Calculated properties

RPBE + defect scattering theory predicts that Co on Ni's site in Ni2Si (Pnma) (the 4c Ni site whose nearest neighbor is Si at 2.32 Å) (remark: not checked against measurements) has an orientationally averaged specific residual resistivity (dilute limit) of 5.17 μΩ cm per at.%.